r²SCAN ΔSCF on r²SCAN+rVV10 geometries run on fluorinated (001) surface of monoclinic HfO2 with a bridging F coverage of 7.6 nm⁻², surface Hf atom (bonded to 5 O and 2 F, and to O of the adsorbate; 1.4 Å below the adsorbate-free surface's top heavy atom) beside reacted hexafluoroacetylacetone (enol) (split into C5HF6O2 (on Hf) and H (on O)), at a coverage of 0.95/nm² (remark: its lab check passed, but had no case like this; one of several forms of this termination; the surface is metastable, as it has a lower form; other products may be lower; less sure for a transition metal in a compound) finished: Hf 4f7/2 chemical shift referenced to the substrate's own Hf 4f7/2 line = 0.79 eV, initial-state contribution to the Hf 4f7/2 core-level shift relative to the substrate peak = 0.58 eV, final-state contribution to the Hf 4f7/2 core-level shift relative to the substrate peak = 0.21 eV